Computed values

Task: estimate the HSE06 result for SnHgAg₂S₂Se₂ (P1).
Answer: calculated band-gap energy 0.7 eV

Q: What does HSE06 give for MgHgS2 (Cm)?
A: The calculated band-gap energy is 2.1 eV.

Q: What does PBEsol give for InAu₅ (R32)?
A: The calculated band-gap energy is 0.0 eV.

Task: estimate the HSE06 result for Fe8GaP4 (I4/m).
Answer: calculated band-gap energy 0.0 eV

Q: What does optB88-vdW give for Nb2SSeTe2 (P3m1) (P3m1 order with 0% unlike pairs)?
A: The calculated band-gap energy is 0.0 eV.

Q: What does HISS give for GaPd₅Zr (P4/mmm)?
A: The calculated band-gap energy is 0.0 eV.

Task: estimate the PBEsol result for Na2CdSiSeS3 (Cm).
Answer: calculated band-gap energy 2.2 eV

Task: estimate the HSE06 result for Fe₂P₂O₇ (C2/m) (+0.5% uniaxial strain along [010]) (remark: doubtful: this method may have relaxed the cell to another structure than the given one).
Answer: calculated band-gap energy 1.3 eV